Calculated properties

- IrMgRuTa (space group F-43m), (110) surface plane, 11.0 Å slab: HSE06 theoretical bandgap energy 0.00 eV
- Ni3TiZn2 (space group P-3m1): PBEsol C33 331.0 GPa, C44 37.43 GPa, isotropic Poisson ratio (VRH) 0.397
- Sc2InN3 (space group C2/c), (010) surface, 14.4 Å film: r2SCAN EA 3.58 eV
- Ga4InSb5 (space group I-4), (100) surface plane, 19.6 Å slab: HISS+SOC ionisation energy 4.91 eV
- S3Se3Sn4Te2 (space group Pm), phosphorus replacing sulfur (site 3 of 3), 1 out of 6: HSE06+D3(BJ) ΔE_sub 1.45 eV
- Cs3FH2 (space group Immm), (001) surface plane, 6.5 Å slab: HSE06+BSE binding energy of the first direct exciton 1.492 eV, first bright exciton energy E_X 1.566 eV
- Nb3Si6Ta5 (space group Amm2): SevenNet-l3i5 (machine-learned potential) bulk elastic modulus 183 GPa
- GeSi (space group Pmma), tin replacing silicon (site 3 of 3), 1 out of 24: PBEsol theoretical largest gap near E_F 0.287 eV, theoretical electronic gap between occupied and empty levels 0.287 eV [experiment: Si0.5Ge0.5 (alloy, amorphous): optical gap 1.45 eV (film, hydrogenated a-Si,Ge:H, about 50 at.% Ge, glow discharge, Tauc plot)]